Computed values

formula	case	functional	work function Φ [eV]
Co2Ni7	(11-20) film, about 8 Å thick ({211} on the underlying cubic axes), with Al for the outermost Ni	r2SCAN meta-GGA	4.48